Calculated properties

PdCoF6 (R-3)
functional: GW (G0W0@HSE06)
calculated smallest valence-to-conduction band separation at the same k-point: 2.78 eV
calculated band gap including spin-orbit coupling: 2.68 eV
separation of the spin-resolved valence band edges Ev↑ and Ev↓: 1.55 eV
energy separation between the spin-up and spin-down conduction band minima: 0.06 eV
quasiparticle residue at the top of the valence band: 0.62
quasiparticle weight at the conduction band minimum: 0.72